DFT results

## c-Si, Ti substitutional (Ti_Si), with 1 × 10²⁰ cm⁻³ of charge-neutral defects
PBEsol (partly with r2SCAN force constants) + T-matrix and Boltzmann transport results
remark: the same calculation in r2SCAN missed its lab check; from a small supercell, whose images affect the defect strongly
kL (T = 200 K): 80.0 W/m·K
kL (T = 400 K): 44.8 W/m·K
kL (T = 600 K): 31.8 W/m·K

## wurtzite ZnO, V_O, direction-averaged, q = +2, n_def = 1e20 cm⁻³, carrier-phonon scattering not included
PBEsol (partly with r2SCAN force constants) + T-matrix and Boltzmann transport results
remark: the same calculation in r2SCAN missed its lab check on dopants that give free carriers; the defect's scattering is probably a little low; a lower structure may have been missed; this charge state may not be the stable one
kL (T = 200 K): 37.9 W/m·K
kL (T = 400 K): 20.5 W/m·K
kL (T = 600 K): 13.8 W/m·K

## ZnInGaO4 (R3m), Fe on Zn's site, ordered model, charge +2, 4 unpaired electrons, no free-carrier scattering, 1e20 defects/cm³, averaged over directions
PBEsol (partly with r2SCAN force constants) + T-matrix and Boltzmann transport results
remark: the same calculation in r2SCAN missed its lab check on dopants that give free carriers; the defect's scattering is probably a little low; leaves out scattering by the defect's spin or reorientation; the real, disordered material conducts heat much less well
kL (T = 200 K): 30.4 W/m·K
kL (T = 400 K): 13.9 W/m·K
kL (T = 600 K): 9.02 W/m·K

## wurtzite AlN (P63mc), Mo on Al's site, charge +3, no free-carrier scattering, 1e20 defects/cm³, averaged over directions
HSE06 (partly with r2SCAN force constants) + T-matrix and Boltzmann transport results
remark: the same calculation in r2SCAN missed its lab check on dopants that give free carriers; the defect's scattering is probably a little low; from a small supercell, whose images affect the defect strongly
kL (T = 200 K): 172 W/m·K
kL (T = 400 K): 95.5 W/m·K
kL (T = 600 K): 70.4 W/m·K

## cubic BAs (F-43m), vacancy on B's site, charge -3, no free-carrier scattering, 1e20 defects/cm³
PBEsol (partly with r2SCAN force constants) + T-matrix and Boltzmann transport results
remark: the same calculation in r2SCAN missed its lab check on dopants that give free carriers; from a small supercell, whose images affect the defect strongly; a lower structure may have been missed; this charge state may not be the stable one
kL (T = 200 K): 154 W/m·K
kL (T = 400 K): 90.6 W/m·K
kL (T = 600 K): 70.8 W/m·K

## 4H-SiC, Cr on the C site (Cr_C), 4H, C(k) site, charge state +1, 3 unpaired electrons, off-center Cr resembling an interstitial-vacancy pair, free-carrier scattering neglected, defect concentration 1×10²⁰ cm⁻³, directionally averaged
r2SCAN + T-matrix and Boltzmann transport results
remark: this method missed its lab check on dopants that give free carriers; the defect's scattering is probably a little low; leaves out scattering by the defect's spin or reorientation
kL (T = 200 K): 257 W/m·K
kL (T = 400 K): 113 W/m·K
kL (T = 600 K): 78.4 W/m·K

## B3 AlSb, B on the Sb site (B_Sb), 1E20 defects/cc, defect charge -2, free-carrier scattering off
HSE06 (partly with r2SCAN force constants) + T-matrix and Boltzmann transport results
remark: the same calculation in r2SCAN missed its lab check on dopants that give free carriers; the defect's scattering is probably a little low
kL (T = 200 K): 38.4 W/m·K
kL (T = 400 K): 22.3 W/m·K
kL (T = 600 K): 16.0 W/m·K

## zincblende GaAs, O in an interstitial position (Oᵢ), 1E20 defects/cc, defect charge -2, free-carrier scattering off
HSE06 (partly with r2SCAN force constants) + T-matrix and Boltzmann transport results
remark: the same calculation in r2SCAN missed its lab check on dopants that give free carriers; the defect's scattering is probably a little low
kL (T = 200 K): 32.7 W/m·K
kL (T = 400 K): 19.3 W/m·K
kL (T = 600 K): 13.9 W/m·K